Calculated properties

Calculations on tetragonal Ta₂CrIr (P4/mmm, tetragonal) (at 8 GPa) with TASK yield a theoretical band gap of 0.00 eV. Calculations on cubic SrLa₂Se₄ (Fd3̄m, cubic) with DFT (PBEsol) yield a theoretical band gap of 2.19 eV.